First-principles data

compound, case, functional, remark, result
"freestanding Hf₀.₅Zr₀.₅O₂ membrane with (100) faces and 6 cation layers, derived from the polar oIII polymorph (Pca2_1)", "polarization along the c axis, alternating Hf/Zr layers, coverage of 4 H₂O per 26 Å² on each surface", r2SCAN+rVV10, this method missed its lab check; the bare film is only metastable, reaction energy per H₂O taken up by the bare film (negative if exothermic) -1.176 eV
unsupported 6-cation-layer ZrO₂ (001) slab cleaved from the tetragonal P42/nmc phase, "each surface loses 2 O per 26 Å² cell and gains 2 F per O lost, hkl referred to a 3.6 × 3.6 × 5.2 Å cell", HSE06 on r2SCAN+rVV10 geometries, not checked against measurements; the bare film is only metastable; it may have no barrier to the lower form; only metastable, "reaction energy ΔEr of the pristine film with HF, releasing H₂O, per O replaced by 2 F (negative if favourable) -1.709 eV; ΔIP vs. bare film (bulk VBM reference, mean of both surfaces) 0.66 eV"
"freestanding HfO₂ membrane with (010) faces and 6 cation layers, derived from the polar oIII polymorph (Pca2_1)", "polar along c, each face carrying 2 H₂O per 26 Å² surface cell", r2SCAN+rVV10, this method missed its lab check; the bare film is only metastable, reaction energy per H₂O taken up by the bare film (negative if exothermic) -2.027 eV